First-principles data

r2SCAN gives Lu2RhIr (Fm-3m) a Drude plasma energy ħΩ_p of 4.05 eV, a v_F,rms of 6.15 ×10⁵ m/s and a resistivity–mean free path product (ρλ) of 19.9 ×10⁻¹⁶ Ω m².
r2SCAN gives Ba2TcF8 (C2/m) a magnetization of 0.18 T.